Computed values

calcite-type ScBO₃ in R3̄c, no. 167, Ge on the B site, site fraction 1/6; DFT (LDA); total spin magnetic moment of the cell 1 Bohr magnetons; max. atomic spin moment ms 0.574 Bohr magnetons
Zn₃In₂Te₆ in P3m1, no. 156, Hg on the In site (4-fold site), site fraction 1/6; rVV10 (remark: doubtful: the moment doesn't fit the electron count, so bands are partly filled on this k-mesh); total spin magnetic moment of the cell 0.554 Bohr magnetons; max. atomic spin moment ms 0.045 Bohr magnetons